DFT results

[r2SCAN meta-GGA] ordered In0.6Al0.4P (space group C2, #5), (100)-oriented surface, film 13.5 angstroms in thickness: surface energy σ = 1.61 J/m²
[r²SCAN+D3(BJ)-ATM] Sc2InAl2N5 (space group Imm2, #44), neutral N monovacancy (next to 4 Al and 2 Sc), 50-atom supercell: calculated width of the largest electronic gap close to EF = 0.875 eV, calculated E_LUMO − E_HOMO = 0.000 eV
[r²SCAN+SOC] TaW7 (space group P-4m2, #115), neutral W monovacancy (site 3 of 3), 32-atom supercell: electronic DOS in a window of about ±0.4 eV centered on the Fermi energy = 0.530 states/eV per atom
[r2SCAN meta-GGA] BaAl2Ge2 (space group I4/mmm, #139), (100)-oriented surface, film 8.5 angstroms in thickness: surface energy σ = 0.86 J/m²
[HSE06 hybrid DFT] MnFeAl2 (space group Fm-3m, #225): electronic DOS in a window of about ±0.4 eV centered on the Fermi energy = 0.300 states/eV per atom, electron spin polarization in an energy window around EF = -45.32 %, maximum atom-resolved spin moment = 3.701 μB
[HISS] RbNaPb2As2 (space group P3m1, #156), (11-20)-oriented surface, film 4.3 angstroms in thickness: E_vac − E_VBM = 3.25 eV
[DFT (PBEsol)] Ru2NiCu (space group P4/mmm): compression modulus = 262 GPa
[HSE06 hybrid DFT] NbPd (space group C2/m), (100) surface, 18.1 Å film: calculated energy gap = 0.00 eV